Computed values

compound  symmetry  system  theory  remark  result
Cu2SnSeS2  Cmc21  electrons  HSE06 + SOC  -  thermoelectric power (TEP) at 600 K with doping of 1e+18 per cubic centimetre -318 μV K⁻¹; thermoelectric power (TEP) at 600 K with doping of 1e+19 per cubic centimetre -150 μV K⁻¹; thermoelectric power (TEP) at 600 K with doping of 1e+20 per cubic centimetre -85 μV K⁻¹
orthorhombic TiGeO4  Cmmm  -  r2SCAN  -  Ti root mean square displacement (1D RMSD) at 298 K 0.064 angstrom; Ge root mean square displacement (1D RMSD) at 298 K 0.054 angstrom; O root mean square displacement (1D RMSD) at 298 K 0.065 angstrom
monoclinic NbAlBaO5  C2/c  valence-band holes  r2SCAN + SOC  -  thermoelectric power (TEP) at 600 K with doping of 1e+18 per cubic centimetre 786 μV K⁻¹; thermoelectric power (TEP) at 600 K with doping of 1e+19 per cubic centimetre 588 μV K⁻¹; thermoelectric power (TEP) at 600 K with doping of 1e+20 per cubic centimetre 390 μV K⁻¹; thermoelectric power (TEP) at 600 K with doping of 1e+21 per cubic centimetre 196 μV K⁻¹
orthorhombic PdSr  Cmcm  -  r2SCAN + SOC  The undoped crystal's own electrons and holes change the coefficient by 10 μV/K or more up to 10²¹ per cm³ at 300 K, up to 10²¹ at 600 K and up to 10²¹ at 900 K, and the second set's often at heavier doping and lower temperature too. Those values, of which some even have their sign reversed, hang on the overlap, and on giving electrons and holes the same relaxation time  Seebeck coefficient at zero doping and 300 K with 1/τ(E) ∝ DOS(E) -44 μV K⁻¹; Seebeck coefficient at zero doping and 600 K with 1/τ(E) ∝ DOS(E) -60 μV K⁻¹; Seebeck coefficient at zero doping and 900 K with 1/τ(E) ∝ DOS(E) -63 μV K⁻¹